- Y₃Sc₂AlN₆ [P3m1], lead replacing scandium (PbSc) (site 2 of 2), 1-in-6 replacement: SevenNet-l3i5 (machine-learned potential) ΔE_sub 6.10 eV
- Hf2MoSiC4 [P3m1], B substituting for C (next to 1 Hf and 3 Mo), 1 in 16: GGA-PBEsol ΔE_sub 0.70 eV
- Ti₅Pd₃Si₈ [Pm], gold replacing palladium (AuPd) (site 1 of 3), 1-in-6 replacement: GGA-PBE (remark: doubtful: it includes the strain energy of another functional's geometry) ΔE_sub 1.52 eV
- ZrOS [P213], N substituting for S, 1 in 8: WC (remark: doubtful: it includes the strain energy of another functional's geometry) ΔE_sub 2.94 eV
- Pt2Pd2GeSi [Cm], Ni substituting for Si (next to 4 Pd and 4 Pt), 1 in 6: r2SCAN meta-GGA (remark: doubtful: it includes the strain energy of another functional's geometry) ΔE_sub 2.31 eV
- TaWS2Se2 [P-6m2], Br substituting for S, 1 in 8: RPBE (remark: doubtful: it includes the strain energy of another functional's geometry) ΔE_sub 1.64 eV
- Pb₃CdSe₄ [R-3m], aluminum replacing lead (AlPb) (site 1 of 2), 1-in-12 replacement: GGA-PBEsol (remark: doubtful) ΔE_sub 0.35 eV
- Ta₂NbC₃ [C2/m], sulfur replacing carbon (SC) (site 2 of 2), 1-in-15 replacement: r2SCAN+SOC (remark: doubtful: it includes the strain energy of another functional's geometry) ΔE_sub 1.04 eV
- beta-BiI, sulfur replacing iodine (SI) (site 2 of 2), 1-in-12 replacement: PBE+D3(BJ) (remark: doubtful) ΔE_sub 0.86 eV
- ordered Sn₀.₅Ge₀.₅ [R-3m], antimony replacing tin (SbSn), 1-in-14 replacement: GGA-PBE ΔE_sub 0.03 eV
- A15 Nb₃Pb [Pm-3n], antimony replacing lead (SbPb), 1-in-8 replacement: LAK (remark: doubtful: it includes the strain energy of another functional's geometry) ΔE_sub -1.83 eV
- Th₂SbN₂ [I4/mmm], tin replacing antimony (SnSb), -2% (001) epitaxial strain, dopant fraction 1/5: MACE-MPA-0 (machine-learned potential) ΔE_sub 0.65 eV
- In2AlAsSb2 [P3m1], Sn substituting for Sb (next to 1 Al and 3 In), 1 in 8: GGA-PBEsol (remark: doubtful) ΔE_sub 0.60 eV
- Hg3Zn3S5Se [P3m1], In substituting for Zn (site 3 of 3), 1 in 9: GGA-PBEsol ΔE_sub 1.00 eV
- Pt2S2SeTe [Pm], I substituting for Te, 1 in 4: r2SCAN+rVV10 (remark: doubtful: it includes the strain energy of another functional's geometry) ΔE_sub 0.49 eV
- ZrTa₄C₅ [I4/m], nitrogen replacing carbon (NC) (next to 4 Ta and 2 Zr), 1-in-15 replacement: MACE-MPA-0 (machine-learned potential) ΔE_sub -1.18 eV
- C₃Si [P3m1], indium replacing silicon (InSi), 1-in-9 replacement: DFT-LDA (remark: doubtful: it includes the strain energy of another functional's geometry) ΔE_sub 5.73 eV
- TiPBr [P3m1], carbon replacing phosphorus (CP), 1-in-9 replacement: DFT-LDA (remark: doubtful: it includes the strain energy of another functional's geometry) ΔE_sub 2.50 eV
- BaInBO3F2 [P-62c], Si substituting for B, 1 in 6: r2SCAN meta-GGA (remark: doubtful: it includes the strain energy of another functional's geometry) ΔE_sub 1.68 eV
- BaHgGeSe4 [Ama2], B substituting for Ge, 1 in 4: MACE-MPA-0+D3(BJ) (machine-learned potential) ΔE_sub 0.99 eV
- ordered Cd₀.₅Zn₀.₅O [P-4m2], magnesium replacing zinc (MgZn), 1-in-8 replacement: SevenNet-l3i5 (machine-learned potential) ΔE_sub -2.37 eV
- WGeSi [I4mm], As substituting for Si, 1 in 9: WC (remark: doubtful: it includes the strain energy of another functional's geometry) ΔE_sub 1.04 eV
- Sn5Ge3Si2 [Cm], In substituting for Sn (next to 4 Sn), 1 in 15: MACE-MPA-0 (machine-learned potential) ΔE_sub 0.18 eV
- Pb5Sn2S4Se3 [C2], As substituting for S (site 1 of 4), 1 in 8: r2SCAN meta-GGA (remark: doubtful: it includes the strain energy of another functional's geometry) ΔE_sub 1.17 eV